First-principles data

GaN (000-1) surface, 2×2, Ga adatoms, otherwise adsorbate-free, reaction SiH4(g) → SiH3* + H* (dissociative adsorption; SiH3 goes to the Ga adatom and H to the N rest atom) at an adatom and the nearest rest atom (bare Ga and bare N), 1.05 nm² surface cell by r²SCAN+rVV10 → d(Si–Ga) at the TS (bond formed) 2.86 Å, d(H–N) at the TS (bond formed) 1.58 Å, R(Si-H) in the transition-state geometry, bond broken 1.67 Å, lower bound on the imaginary frequency of the transition state 752 cm⁻¹
bare Ge(001)-2×1 surface, reaction SiH3CH3(g) → SiH2CH3* + H* (dissociative adsorption; SiH2CH3 goes to the Ga atom and H to the Ge atom) at the two atoms of one dimer (bare Ge and bare Ga), 2.56 nm² surface cell by r²SCAN+rVV10 → d(Si–Ga) at the TS (bond formed) 3.13 Å, d(H–Ge) at the TS (bond formed) 1.61 Å, R(Si-H) in the transition-state geometry, bond broken 1.85 Å, lower bound on the imaginary frequency of the transition state 219 cm⁻¹